DFT results

tungsten in Pm-3n, O_i migration by RPBE on rescaled r2SCAN geometries (remark: the same calculation in r2SCAN missed its lab check on diffusivities) -> classical energy barrier to three-dimensional migration (no ZPE) 1.10 eV, activation energy for three-dimensional migration including r2SCAN zero-point energy 1.08 eV
Pd in Fm-3m, O migration by the interstitial mechanism by r2SCAN+rVV10 on rescaled r2SCAN geometries (remark: the same calculation in r2SCAN missed its lab check on diffusivities; run without spin, though r2SCAN would give the crystal moments) -> classical energy barrier to three-dimensional migration (no ZPE) 0.78 eV, activation energy for three-dimensional migration including r2SCAN zero-point energy 0.75 eV
zirconium in P63/mmc, H_i migration by PBEsol on rescaled r2SCAN geometries (remark: the same calculation in r2SCAN missed its lab check on activation energies) -> classical energy barrier to three-dimensional migration (no ZPE) 0.43 eV, activation energy for three-dimensional migration including r2SCAN zero-point energy 0.47 eV
dititanium nitride in P42/mnm, F_i migration by r2SCAN+rVV10 on rescaled r2SCAN geometries (remark: not checked against measurements) -> classical energy barrier to three-dimensional migration (no ZPE) 2.28 eV, activation energy for three-dimensional migration including r2SCAN zero-point energy 2.30 eV